{"compound": "CsCrTe2", "space_group": "R3m", "system": "at 2 GPa", "method": "DFT-LDA", "largest atomic spin magnetic moment [μB]": 2.759}
{"compound": "Mn₃NbZn₈", "space_group": "P3m1", "method": "DFT-LDA", "remark": "doubtful: the result may owe much to the strain of another method's geometry", "largest atomic spin magnetic moment [μB]": 3.682}
{"compound": "Ba₄TiSn₂RuO₁₂", "space_group": "R3̄m", "method": "HSEsol", "largest atomic spin magnetic moment [μB]": 1.538}
{"compound": "Fe₇Sn₇F₃₄", "space_group": "C2/m", "system": "at the lattice parameters of Fe₇Pb₇F₃₄", "method": "r²SCAN", "largest atomic spin magnetic moment [μB]": 4.089}
{"compound": "neptunium disilicide", "space_group": "C2/c", "method": "HSE", "remark": "doubtful: the result may have an error that comes from the set-up or the analysis", "largest atomic spin magnetic moment [μB]": 3.537}
{"compound": "EuAgTeF", "space_group": "P4/nmm", "method": "r2SCANh", "largest atomic spin magnetic moment [μB]": 6.616}
{"compound": "cubic CaVO₃", "system": "at the lattice parameters of SrVO₃", "method": "SCAN", "remark": "doubtful", "largest atomic spin magnetic moment [μB]": 1.009}
{"compound": "RbCuFeTe₂", "space_group": "I4̄m2", "method": "HSE", "remark": "not the ground state", "largest atomic spin magnetic moment [μB]": 3.471}